Calculated properties

rutile TiO2 with 2 Ti replaced by Al and 1 oxygen vacancy in a supercell of 16 formula units, monodomain (001) epilayer, -2% biaxial strain, most stable arrangement identified, sp. gr. Cm, ideal rutile crystal axes a ≤ b, constant-strain conditions at 0 K
functional: DFT-PBEsol
remark: the same calculation in r2SCAN+rVV10 missed its lab check; the rutile cell can't hold a distortion that may lower it; functionals disagree on whether it's polar; seems to include a switch that may be irreversible; the cell is polar, so this may be a frozen ferroelectric's response; r2SCAN+rVV10 missed a lab check of how strain shifts anatase's soft mode; undoped rutile TiO2 comes out much too soft
out-of-plane induced polarization at 1 MV/cm (softer sense): 24.89 μC/cm²
dielectric energy storage density under 1 MV/cm perpendicular to the film for the softer field sign: 6.34 J/cm³

rutile-type TiO2 with 1 substitutional Al on the Ti sublattice and 1 interstitial H per 8-formula-unit cell, coherent (110) epitaxy on RuO2, most stable of the configurations tested, P1, ideal rutile setting with a ≤ b, single-domain state at 0 K, strain held fixed
functional: r2SCAN+rVV10 with PBEsol's Born charges and ε∞
remark: this method missed its lab check; the cell is polar, so this may be a frozen ferroelectric's response; r2SCAN+rVV10 missed a lab check of how strain shifts anatase's soft mode; undoped rutile TiO2 comes out much too soft
out-of-plane induced polarization at 1 MV/cm (softer sense): 15.56 μC/cm²
dielectric energy storage density under 1 MV/cm perpendicular to the film for the softer field sign: 5.70 J/cm³

rutile TiO2 with 2 Ti replaced by Al and 1 oxygen vacancy in a supercell of 16 formula units, lowest arrangement found, (101) film strained 50% of the way to the lattice of IrO2, space group P1, the ideal rutile cell's axes, single domain at 0 K and fixed strain
functional: DFT-PBEsol
remark: the same calculation in r2SCAN+rVV10 missed its lab check; the rutile cell can't hold a distortion that may lower it; functionals give different space groups; for one orientation of the dopants; seems to include a switch that may be irreversible; the cell is polar, so this may be a frozen ferroelectric's response; r2SCAN+rVV10 missed a lab check of how strain shifts anatase's soft mode; undoped rutile TiO2 comes out much too soft
out-of-plane induced polarization at 1 MV/cm (softer sense): 29.22 μC/cm²
dielectric energy storage density under 1 MV/cm perpendicular to the film for the softer field sign: 4.99 J/cm³

rutile TiO2 with 2 Ti replaced by Y and 1 oxygen vacancy in a supercell of 8 formula units, lowest-energy configuration sampled, (110) thin film at -2% biaxial epitaxial strain, space group P1, axes referred to ideal rutile with a ≤ b, monodomain at 0 K and constant strain
functional: DFT (LDA)
remark: the same calculation in r2SCAN+rVV10 missed its lab check; for one orientation of the dopants; the cell is polar, so this may be a frozen ferroelectric's response; r2SCAN+rVV10 missed a lab check of how strain shifts anatase's soft mode; undoped rutile TiO2 comes out much too soft
out-of-plane induced polarization at 1 MV/cm (softer sense): 1.29 μC/cm²
dielectric energy storage density under 1 MV/cm perpendicular to the film for the softer field sign: 0.65 J/cm³

perovskite-type PbTiO3, (001)-oriented film under -2% biaxial strain, space group P4mm, pseudocubic axes with a ≤ b, single domain, 0 K, constant strain
functional: DFT (LDA)
remark: the same calculation in r2SCAN+rVV10 missed its lab check; the cell is polar, so this may be a frozen ferroelectric's response; r2SCAN+rVV10 missed a lab check of how strain shifts anatase's soft mode
out-of-plane induced polarization at 1 MV/cm (softer sense): 2.65 μC/cm²
dielectric energy storage density under 1 MV/cm perpendicular to the film for the softer field sign: 1.36 J/cm³

perovskite SrTiO3 with 1 Hf for Ti in 4 formula units, (111) film clamped to the lattice of SrRuO3, space group P1, pseudocubic axes a ≤ b ≤ c, single domain at 0 K and fixed strain
functional: DFT-PBEsol
remark: the same calculation in r2SCAN+rVV10 missed its lab check; for one orientation of the dopants; seems to include a switch that may be irreversible; the cell is polar, so this may be a frozen ferroelectric's response; r2SCAN+rVV10 missed a lab check of how strain shifts anatase's soft mode; omits the quantum motion that keeps real SrTiO3 non-polar
out-of-plane induced polarization at 1 MV/cm (softer sense): 19.11 μC/cm²
dielectric energy storage density under 1 MV/cm perpendicular to the film for the softer field sign: 4.13 J/cm³

TiO2 in the rutile structure, commensurately strained (101) thin film on WO2, film space group P1, ideal rutile frame, monodomain, mechanically clamped (constant strain), 0 K
functional: DFT (LDA)
remark: the same calculation in r2SCAN+rVV10 missed its lab check; r2SCAN+rVV10 missed a lab check of how strain shifts anatase's soft mode; undoped rutile TiO2 comes out much too soft
out-of-plane induced polarization at 1 MV/cm (softer sense): 10.00 μC/cm²
dielectric energy storage density under 1 MV/cm perpendicular to the film for the softer field sign: 5.03 J/cm³

perovskite SrTiO3, (111) film at +1% biaxial strain, space group Cc, pseudocubic axes a ≤ b ≤ c, single domain at 0 K and fixed strain
functional: r2SCAN+rVV10 with PBEsol's Born charges and ε∞
remark: this method missed its lab check; functionals disagree on how polar it is; seems to include a switch that may be irreversible; the cell is polar, so this may be a frozen ferroelectric's response; r2SCAN+rVV10 missed a lab check of how strain shifts anatase's soft mode; omits the quantum motion that keeps real SrTiO3 non-polar
out-of-plane induced polarization at 1 MV/cm (softer sense): 35.44 μC/cm²
dielectric energy storage density under 1 MV/cm perpendicular to the film for the softer field sign: 6.55 J/cm³

perovskite cell of 4 SrTiO3 units with 1 of its strontium atoms replaced by barium, (110) film at 0% biaxial strain, space group Pm, pseudocubic axes a ≤ b, single domain at 0 K and fixed strain
functional: DFT-PBEsol
remark: the same calculation in r2SCAN+rVV10 missed its lab check; for one orientation of the dopants; seems to include a switch that may be irreversible; the cell is polar, so this may be a frozen ferroelectric's response; r2SCAN+rVV10 missed a lab check of how strain shifts anatase's soft mode; omits the quantum motion that keeps real SrTiO3 non-polar
out-of-plane induced polarization at 1 MV/cm (softer sense): 50.89 μC/cm²
dielectric energy storage density under 1 MV/cm perpendicular to the film for the softer field sign: 3.18 J/cm³

rutile TiO2 with 1 Ti replaced by Mg and 1 oxygen vacancy in a supercell of 8 formula units, monodomain (001) epilayer, +2% biaxial strain, most stable arrangement identified, sp. gr. Cm, ideal rutile crystal axes a ≤ b, constant-strain conditions at 0 K
functional: r2SCAN+rVV10 with PBEsol's Born charges and ε∞
remark: this method missed its lab check; functionals disagree on whether it's polar; the cell is polar, so this may be a frozen ferroelectric's response; r2SCAN+rVV10 missed a lab check of how strain shifts anatase's soft mode; undoped rutile TiO2 comes out much too soft
out-of-plane induced polarization at 1 MV/cm (softer sense): 10.92 μC/cm²
dielectric energy storage density under 1 MV/cm perpendicular to the film for the softer field sign: 5.42 J/cm³

rutile TiO2 with 2 Ti replaced by Al and 1 oxygen vacancy in a supercell of 8 formula units, monodomain (110) epilayer, -1% biaxial strain, most stable arrangement identified, sp. gr. Cm, ideal rutile crystal axes a ≤ b, constant-strain conditions at 0 K
functional: DFT-PBEsol
remark: the same calculation in r2SCAN+rVV10 missed its lab check; the cell is polar, so this may be a frozen ferroelectric's response; r2SCAN+rVV10 missed a lab check of how strain shifts anatase's soft mode; undoped rutile TiO2 comes out much too soft
out-of-plane induced polarization at 1 MV/cm (softer sense): 2.26 μC/cm²
dielectric energy storage density under 1 MV/cm perpendicular to the film for the softer field sign: 1.13 J/cm³

(La, Al) co-substituted perovskite SrTiO3 (1 La on Sr sites and 1 Al on Ti sites per 4 formula units), lowest-energy ordering identified, epitaxial (001) film strained biaxially by +2%, P1, axes a_pc ≤ b_pc, single-domain state at T = 0 K, strain held fixed
functional: DFT (LDA)
remark: the same calculation in r2SCAN+rVV10 missed its lab check; functionals disagree on how polar it is; for one orientation of the dopants; the cell is polar, so this may be a frozen ferroelectric's response; its symmetry isn't settled; r2SCAN+rVV10 missed a lab check of how strain shifts anatase's soft mode; omits the quantum motion that keeps real SrTiO3 non-polar
out-of-plane induced polarization at 1 MV/cm (softer sense): 4.48 μC/cm²
dielectric energy storage density under 1 MV/cm perpendicular to the film for the softer field sign: 1.95 J/cm³

perovskite-type BaTiO3, (001) film clamped to the lattice of SrMoO3, space group Cm, pseudocubic axes a ≤ b, single domain at 0 K and fixed strain
functional: DFT (LDA)
remark: the same calculation in r2SCAN+rVV10 missed its lab check; the cell is polar, so this may be a frozen ferroelectric's response; r2SCAN+rVV10 missed a lab check of how strain shifts anatase's soft mode
out-of-plane induced polarization at 1 MV/cm (softer sense): 4.35 μC/cm²
dielectric energy storage density under 1 MV/cm perpendicular to the film for the softer field sign: 2.31 J/cm³

rutile TiO2 with 2 Al for Ti and 1 O vacancy in 8 formula units, lowest arrangement found, (110) film strained 50% of the way to the lattice of MoO2, space group Cm, the ideal rutile cell's axes a ≤ b, single domain at 0 K and fixed strain
functional: r2SCAN+rVV10 with PBEsol's Born charges and ε∞
remark: this method missed its lab check; the cell is polar, so this may be a frozen ferroelectric's response; r2SCAN+rVV10 missed a lab check of how strain shifts anatase's soft mode; undoped rutile TiO2 comes out much too soft
out-of-plane induced polarization at 1 MV/cm (softer sense): 4.34 μC/cm²
dielectric energy storage density under 1 MV/cm perpendicular to the film for the softer field sign: 2.40 J/cm³

rutile TiO2 with 2 Ti replaced by La and 1 oxygen vacancy in a supercell of 8 formula units, lowest-energy configuration sampled, (001) thin film at +2% biaxial epitaxial strain, space group P1, axes referred to ideal rutile with a ≤ b, monodomain at 0 K and constant strain
functional: DFT (LDA)
remark: the same calculation in r2SCAN+rVV10 missed its lab check; the rutile cell is partly reconstructed; r2SCAN+rVV10 missed a lab check of how strain shifts anatase's soft mode; undoped rutile TiO2 comes out much too soft
out-of-plane induced polarization at 1 MV/cm (softer sense): 2.65 μC/cm²
dielectric energy storage density under 1 MV/cm perpendicular to the film for the softer field sign: 1.32 J/cm³

Be-doped rock-salt MgO (2 Be replacing Mg in 16 formula units), one quasi-random cell, (001) film at -2% biaxial strain, space group P1, pseudocubic axes a ≤ b, single domain at 0 K and fixed strain
functional: r2SCAN+rVV10 with PBEsol's Born charges and ε∞
remark: not checked against measurements; r2SCAN+rVV10 missed a lab check of how strain shifts anatase's soft mode; r2SCAN+rVV10 misses the rise in permittivity seen in real (Be,Mg)O films
out-of-plane induced polarization at 1 MV/cm (softer sense): 0.91 μC/cm²
dielectric energy storage density under 1 MV/cm perpendicular to the film for the softer field sign: 0.45 J/cm³

perovskite cell of 4 SrTiO3 units with 3 of its strontium atoms replaced by barium, lowest arrangement found, (001) film clamped to the lattice of SrVO3, space group P4mm, pseudocubic axes a ≤ b, single domain at 0 K and fixed strain
functional: r2SCAN+rVV10 with PBEsol's Born charges and ε∞
remark: this method missed its lab check; functionals give different forms of the perovskite cell; for one orientation of the dopants; the cell is polar, so this may be a frozen ferroelectric's response; r2SCAN+rVV10 missed a lab check of how strain shifts anatase's soft mode; omits the quantum motion that keeps real SrTiO3 non-polar
out-of-plane induced polarization at 1 MV/cm (softer sense): 1.54 μC/cm²
dielectric energy storage density under 1 MV/cm perpendicular to the film for the softer field sign: 0.76 J/cm³

(La, Al) co-substituted perovskite SrTiO3 (1 La on Sr sites and 1 Al on Ti sites per 4 formula units), lowest arrangement found, (111) film clamped to the lattice of SrRuO3, space group P1, pseudocubic axes a ≤ b ≤ c, single domain at 0 K and fixed strain
functional: DFT (LDA)
remark: the same calculation in r2SCAN+rVV10 missed its lab check; functionals disagree on how polar it is; for one orientation of the dopants; the cell is polar, so this may be a frozen ferroelectric's response; r2SCAN+rVV10 missed a lab check of how strain shifts anatase's soft mode; omits the quantum motion that keeps real SrTiO3 non-polar
out-of-plane induced polarization at 1 MV/cm (softer sense): 9.77 μC/cm²
dielectric energy storage density under 1 MV/cm perpendicular to the film for the softer field sign: 4.63 J/cm³

rutile TiO2, (101) film strained 50% of the way to the lattice of SnO2, space group P1, the ideal rutile cell's axes, single domain at 0 K and fixed strain
functional: DFT (LDA)
remark: the same calculation in r2SCAN+rVV10 missed its lab check; its symmetry isn't settled; r2SCAN+rVV10 missed a lab check of how strain shifts anatase's soft mode; undoped rutile TiO2 comes out much too soft
out-of-plane induced polarization at 1 MV/cm (softer sense): 29.17 μC/cm²
dielectric energy storage density under 1 MV/cm perpendicular to the film for the softer field sign: 9.27 J/cm³

perovskite cell of 4 SrTiO3 units with 1 of its titanium atoms replaced by zirconium, single-domain (001) thin film, -2% in-plane biaxial strain, P4 structure, pseudocubic notation with a ≤ b, 0 K, strain held fixed
functional: DFT (LDA)
remark: the same calculation in r2SCAN+rVV10 missed its lab check; for one orientation of the dopants; the cell is polar, so this may be a frozen ferroelectric's response; r2SCAN+rVV10 missed a lab check of how strain shifts anatase's soft mode; omits the quantum motion that keeps real SrTiO3 non-polar
out-of-plane induced polarization at 1 MV/cm (softer sense): 3.83 μC/cm²
dielectric energy storage density under 1 MV/cm perpendicular to the film for the softer field sign: 1.97 J/cm³

perovskite-type SrTiO3, (001) film clamped to the lattice of SrRuO3, space group Cc, pseudocubic axes a ≤ b, single domain at 0 K and fixed strain
functional: DFT-PBEsol
remark: the same calculation in r2SCAN+rVV10 missed its lab check; functionals disagree on how polar it is; seems to include a switch that may be irreversible; the cell is polar, so this may be a frozen ferroelectric's response; its symmetry isn't settled; r2SCAN+rVV10 missed a lab check of how strain shifts anatase's soft mode; omits the quantum motion that keeps real SrTiO3 non-polar
out-of-plane induced polarization at 1 MV/cm (softer sense): 30.84 μC/cm²
dielectric energy storage density under 1 MV/cm perpendicular to the film for the softer field sign: 5.54 J/cm³

perovskite cell of 4 SrTiO3 units with 1 of its titanium atoms replaced by hafnium, (111) film at 0% biaxial strain, space group P1, pseudocubic axes a ≤ b ≤ c, single domain at 0 K and fixed strain
functional: r2SCAN+rVV10 with PBEsol's Born charges and ε∞
remark: this method missed its lab check; for one orientation of the dopants; seems to include a switch that may be irreversible; the cell is polar, so this may be a frozen ferroelectric's response; r2SCAN+rVV10 missed a lab check of how strain shifts anatase's soft mode; omits the quantum motion that keeps real SrTiO3 non-polar
out-of-plane induced polarization at 1 MV/cm (softer sense): 20.32 μC/cm²
dielectric energy storage density under 1 MV/cm perpendicular to the film for the softer field sign: 4.46 J/cm³

perovskite BaTiO3, (110) film at +2% biaxial strain, space group Cm, pseudocubic axes a ≤ b, single domain at 0 K and fixed strain
functional: DFT-PBEsol
remark: the same calculation in r2SCAN+rVV10 missed its lab check; the cell is polar, so this may be a frozen ferroelectric's response; r2SCAN+rVV10 missed a lab check of how strain shifts anatase's soft mode
out-of-plane induced polarization at 1 MV/cm (softer sense): 4.11 μC/cm²
dielectric energy storage density under 1 MV/cm perpendicular to the film for the softer field sign: 2.08 J/cm³

TiO2 in the rutile structure, (101) film strained 25% of the way to the lattice of MoO2, space group P1, the ideal rutile cell's axes, single domain at 0 K and fixed strain
functional: r2SCAN+rVV10 with PBEsol's Born charges and ε∞
remark: this method missed its lab check; its symmetry isn't settled; r2SCAN+rVV10 missed a lab check of how strain shifts anatase's soft mode; undoped rutile TiO2 comes out much too soft
out-of-plane induced polarization at 1 MV/cm (softer sense): 27.38 μC/cm²
dielectric energy storage density under 1 MV/cm perpendicular to the film for the softer field sign: 11.54 J/cm³